Computed values

[r2SCAN+rVV10 with HSE06 band edges] h-BN (space group P63/mmc), Li on B's site, in the growth that favours it most, with chemical potentials relative to the elements of -0.68 eV for Li and -1.77 eV for B (remark: not converged with the cell's size; an unsure finite-size correction; not checked against measurements): formation energy in the -2 charge state with the Fermi level at the valence band maximum = 11.44 eV
[HSE06 hybrid DFT] HfO2 (space group Pca21), Si on O's site, on the 4a site with 3 Hf + 1 O neighbours at a mean 2.21 Å, with the pure elements as reservoirs (remark: not checked against measurements): formation energy in the +2 charge state with the Fermi level at the valence band maximum = 2.65 eV, formation energy in the 0 charge state with the Fermi level at the valence band maximum = 10.69 eV, formation energy in the -2 charge state with the Fermi level at the valence band maximum = 20.07 eV
[r2SCAN with HSE06 band edges] zirconium dioxide (space group P4_2/nmc, no. 137), Pt interstitial (Pt_i), at the chemical-potential limit giving the lowest formation energy, Δμ(Pt) = 0 eV (elemental reference) (remark: a lower state may be missing; an unsure finite-size correction; not checked against measurements): formation energy in the +5 charge state with the Fermi level at the valence band maximum = -6.50 eV, formation energy in the +4 charge state with the Fermi level at the valence band maximum = -5.26 eV, formation energy in the +3 charge state with the Fermi level at the valence band maximum = -2.43 eV
[r2SCAN with HSE06 band edges] rutile titania (space group P4_2/mnm, no. 136), Nb atom occupying a Ti lattice site (Nb_Ti), optimal growth conditions for doping, Nb at -1.17 eV and Ti at -2.73 eV on a chemical-potential scale where the pure elements are 0 (remark: not checked against measurements): formation energy in the +1 charge state with the Fermi level at the valence band maximum = -3.04 eV, formation energy (EF = Eg/2) = -1.35 eV
[HSE06 hybrid DFT] 4H-silicon carbide, Au interstitial (Au_i), chemical potentials referenced to the elemental phases (remark: a lower state may be missing; the guest may have taken a host atom's site; not checked against measurements): formation energy in the +2 charge state with the Fermi level at the valence band maximum = 7.73 eV
[r2SCAN with HSE06 band edges + a polaron self-interaction correction] α-Si3N4 (space group P31c), Cd on Si's site, on the 6c site with 4 N neighbours at a mean 1.73 Å, in the growth that favours it most, with chemical potentials relative to the elements of 0 eV for Cd and -1.6 eV for Si (remark: not converged with the cell's size; not checked against measurements): formation energy in the -1 charge state with the Fermi level at the valence band maximum = 8.42 eV
[r2SCAN with HSE06 band edges] cubic diamond (C), substitutional Er atom, at chemical potentials of 0 eV (Er) and 0 eV (C) with respect to the elemental reference phases (remark: not converged with the cell's size; an unsure finite-size correction; the guest's 4f shell is frozen; not checked against measurements): formation energy in the +2 charge state with the Fermi level at the valence band maximum = 14.44 eV